CuAlTi2O6 (space group R3); PBE+rVV10L (remark: doubtful); CBM effective mass 3.22 m₀